DFT results

Formula	Symmetry	System	Method	Remark	Result	lab value
Cl2 Se3	P21/c	ε_[100] = -2.4%, uniaxial	r2SCAN+D3(BJ)	-	total energy per atom referenced to zero strain 1.443 meV per atom; σ_uniaxial (tensile > 0) -0.653 GPa	-
Co2 Cu1 Ti1	P3m1	-	EAM (force field)	-	shear modulus (VRH average) 40.08 GPa; polycrystalline Young's modulus (Hill) 108.1 GPa; c11 168.2 GPa; c12 107.3 GPa; c13 73.82 GPa; c33 222.1 GPa	-
Re1 Se4 Sn1	P-3m1	-	PBE+D3(BJ)	-	volume per atom 22.2 Å³/atom	-
Ca1 O4 S1	F-43m	ε_[111] = -2%, uniaxial	DFT-PBE	-	total energy per atom referenced to zero strain 0.835 meV per atom; σ_uniaxial (tensile > 0) -0.455 GPa	-
ordered MoS0.5Se1.5	P3m1	-	PBE+D3(BJ)	-	density ρ 6.695 g/cm³; mean NN distance 2.485 angstrom; cell parameter a 3.243 angstrom; c 12.55 angstrom; average of the 6 shortest interatomic distances from the Mo site 2.495 angstrom	-
Pt3 Se2 Te4	Cm	-	MACE-MPA-0 (machine-learned potential)	doubtful: it includes the strain energy of another functional's geometry	enthalpy of formation -0.40 eV per atom	-
La1 Na1 O4 Ti1	I4mm	-	DFT-PBEsol	-	calculated band gap 2.19 eV	-
hexagonal GeO2	-	-	DFT-PBE	-	calculated band gap 3.24 eV	band gap 6.6 eV (hexagonal, quartz type)
spinel MnFe2O4	-	-	DFT-r2SCAN	-	electronic density of states near the Fermi level (within about 0.4 eV) 0.131 states/eV per atom; DOS spin polarization near E_F -99.61 %; maximum spin magnetic moment on a single atom 4.115 Bohr magnetons	ordered moment 4.6 μB (spinel, powder, for Mn, 4.2 K, mean over tetrahedral A site, about 81% Mn, rest Fe, neutron diffraction)
SnGeSb2Te5	Cm	-	DFT-PBEsol	-	calculated band gap 0.00 eV	-
Al2 Ga3 In1 P6	Pm	-	DFT-r2SCAN	-	calculated smallest valence-to-conduction band gap at the same k-point 1.848 eV	-
TaNbS8	P422	-	DFT-PBE	-	volume per atom 19.0 Å³/atom	-